DFT results

Compound  System  Theory  Remark  Shortest Sn-Al distance [Å]  Shortest Sn-Cu distance [Å]  Bader charge of the Sn solute [e]  Expansion normal to the boundary, relative to the clean one [Å]
Sn substituting for Al at the Σ5 (310)[001] symmetric tilt grain boundary in θ-CuAl2  2.2 solute atoms per nm²  r2SCAN  may include another fault beside the boundary  2.84  2.92  -0.34  0.10